Computed values

Mo(110), with half a layer of O in threefold hollows (2×1), surface Mo atom (bonded to O and 10 Mo, and to S of the adsorbate; 1.1 Å below the adsorbate-free surface's top heavy atom) beside intact adsorbed H2S, coverage 0.89 per nm² by r²SCAN on r²SCAN+rVV10 geometries (remark: at best metastable, as a reacted form is lower) => ground-state partial charge on Mo from Bader analysis 0.44 e, atoms-in-molecules (AIM) charge on Mo with the core vacancy present and its charge counted 0.00 e